Calculated properties

compound	symmetry	method	bulk modulus B0 [GPa]
BaSrSc8Os6Sb2	P4mm	r²SCAN	74
LiMg2AlTe4	No. 121	r2SCAN+rVV10	35